DFT results

At the DFT (LDA) level, an antiparallel bilayer of H-WTe2 on PtS2 in AbC AcA stacking (sites lettered from the bottom, anions in capitals, strained to a common lattice) (remark: not checked against measurements) shows an Ev vs. top-surface vacuum level of -4.997 eV and an E_CBM − E_vac (top side) of -4.148 eV.

At the ωB97M-V/SMD//B3LYP-D4 level, H2O2 cleavage of the Al-N bond in Al(NH2)2(NH3)-NHAl(NH2)2(NH3), a cluster model of AlN, in aqueous solution, with the O-O bond of H2O2 left intact (3 further explicit waters, etchant at 1 mol/L, a path on which the metal first binds the new group) (remark: this method missed its lab check; includes the metal's uptake of water; the metal may hold too few waters; forms with a further bridge, which can be much lower, were left out) shows a free energy of the pre-reaction complex with respect to the isolated reactants at 25 °C of -219.6 kJ/mol, a Gibbs energy of activation Δ‡G for TS1 measured from the isolated reactants (formation of the Al-O bond, 25 °C) of -182.9 kJ/mol, an intermediate free energy referenced to the free reactants (bond not yet broken, entering group other than water bonded to the metal, 25 °C) of -234.1 kJ/mol, a Gibbs free energy of TS2 (Al–N bond cleavage) relative to the separated reactants at 25 °C of -189.1 kJ/mol and a product-complex free energy at 25 °C, referenced to the free reactants of -237.3 kJ/mol.

According to r²SCAN ΔSCF on r²SCAN+rVV10 geometries, a C atom (bonded to 3 H and C; 2.4 Å above the adsorbate-free surface's top heavy atom; one of 2 alike) of intact adsorbed AlEt3 on clean AlN(10-10) (coverage 1.08 per nm²) (remark: its lab check passed, but had no case like this; partly dissociated, with a bond stretched by over 18%; at best metastable, as a reacted form is lower) has a binding energy Eb of the carbon 1s level with respect to the vacuum level of the surface without adsorbates (calibrated to one measured line) of 289.85 eV.

At the LAK on r²SCAN geometries level, an O atom (bonded to 1 In and 2 Ga; 2.45 Å from the defect) at an O vacancy (charge +2; the missing O was bonded to 2 In and 1 Ga; nearest metals In at 2.3 Å, Ga at 2.7 Å, In at 2.8 Å, Ga at 3.1 Å and Ga at 3.3 Å) in amorphous indium gallium zinc oxide with an atomic ratio of In:Ga:Zn = 1:4:1 (remark: such values missed their lab check; a learned potential made the glass) shows a ¹⁷O C_Q of 5.71 MHz.

According to RPBE//rev-vdW-DF2, the reaction 2 Ni(PF3)4(g) + 3/2 [AlCl3]2(g) + 9/2 H2(g) → Ni2Al3(s) + 8 PF3(g) + 9 HCl(g) (remark: this method missed its lab check, putting depositions too far uphill) has an electronic energy change of the reaction, ΔE of 9.97 eV, a ΔG_rxn (200 °C, each gas at 1 bar) of 2.72 eV, a ΔG_rxn (300 °C, each gas at 1 bar) of 1.33 eV and a ΔG_rxn (400 °C, each gas at 1 bar) of -0.04 eV.

According to r²SCAN+rVV10, a C atom (in C3H9Si; bonded to 3 H and Si; C-Si 1.88 Å) of reacted SiMe3Cl (split into C3H9Si (on N) and Cl (on Si)) on pristine (10-10) facet of β-phase Si3N4 (coverage 0.76 per nm²) (remark: other products may be lower) has a length of the C–H bond of 1.09 Å and a height z (z = 0 at the top heavy atom of the adsorbate-free surface) of 2.5 Å.

At the ωB97M-V/C-PCM//B3LYP-D4 level, the aqueous cleavage of the In-P bond of In(OH)2(H2O)-PH2 (a cluster model of InP) by acid hydrolysis with H3O⁺ (2 further explicit waters, etchant at 1 mol/L, hydrolysis) (remark: this method missed its lab check; includes the metal's uptake of water; the metal may hold too few waters) shows a free energy of the pre-reaction complex with respect to the isolated reactants at 25 °C of -69.9 kJ/mol, a ΔG_TS1 relative to infinitely separated reactants (transfer of 3 H), 25 °C of 26.8 kJ/mol, a free energy ΔG of the uncleaved intermediate (no group other than water added to the metal) measured from the separate reactants at 25 °C of -35.4 kJ/mol, a Gibbs free energy of TS2 (In–P bond cleavage) relative to the separated reactants at 25 °C of -11.9 kJ/mol and a product-complex free energy at 25 °C, referenced to the free reactants of -33.8 kJ/mol.

According to r²SCAN+rVV10, rutile-type TiO2 with 4 Zn and 8 Ta substituted on the Ti sublattice per 12-formula-unit cell (lowest arrangement found, stress-free, space group P42/mnm, the ideal rutile cell's axes a ≤ b) (remark: not checked against measurements) has a cell length a of 4.726 Å, a b-axis lattice constant of 4.726 Å, a c-axis lattice constant of 3.061 Å and a volume per formula unit of 34.19 Å³.

At the DFT (r2SCAN) level, an O atom (bonded to 1 In and 3 Zn; 3.86 Å from the defect) at an O vacancy holding one H (charge -1; as H on metal; the missing O was bonded to 1 In and 3 Zn; nearest metals Zn at 1.7 Å, Zn at 1.9 Å, In at 2.1 Å, Zn at 2.6 Å and Zn at 2.9 Å) in a-In-Zn-O (cation ratio In:Zn = 1:5) (remark: not checked against measurements; a learned potential made the glass; it may ionize in a larger cell; metals trap two of the electrons, and in HSE06 such forms are almost never as stable as charge +1; without the cell's charged background, about 0.2 eV higher per unit of positive charge; with the core hole its sign may differ) shows a ΔEB(O 1s, initial state) with respect to the pristine-film O average of -0.20 eV and an initial-state oxygen 1s core-electron binding energy minus that of the same atom without the defect of 0.01 eV.

At the r²SCAN+rVV10 level, wurtzite CaO with 2 Zn for Ca in 16 formula units (one quasi-random cell, stress-free, space group Pm) (remark: not checked against measurements; the wurtzite cell's phonons weren't tested) shows a shortest lattice parameter of 3.879 Å, a middle lattice parameter of 3.892 Å, a lattice constant along the longest crystallographic axis of 4.756 Å, a volume per formula unit of 31.06 Å³ and a greatest distance of any atom from its ideal site of 0.73 Å.

At the DFT (r2SCAN) level, an In atom (with a share of the trapped electrons; neighbours O at 2.12, 2.20, 2.25, 2.40 and 2.59 Å; nearest metal In at 2.70 Å; 2.92 Å from the defect) at interstitial H (charge -1; as a hydroxyl; nearest metals Ga at 2.3 Å, Ga at 2.6 Å, In at 2.6 Å, In at 2.9 Å and Ga at 3.1 Å) in a-In-Ga-O (cation ratio In:Ga = 1:1) (remark: a learned potential made the glass; metals trap two of the electrons, and in HSE06 such forms are almost never as stable as charge +1; includes a lasting rearrangement of the glass) shows a Δns in the atomic sphere relative to the same atom without the defect of 0.14.

At the BEEF-vdW on rev-vdW-DF2 geometries level, an ordered monolayer of the phosphonic acid C12H27O3P (R-PO(OH)2 → RPO3H* + ½ H2, R = dodecyl) on clean TiC(100) surface (3.06 molecules per nm², 2 per cell) (remark: not checked against measurements) shows a ΔE_rxn per molecule (vs uncoated surface + gas, negative if favourable) of -2.08 eV and a work function Φ of the uncoated substrate of 4.65 eV.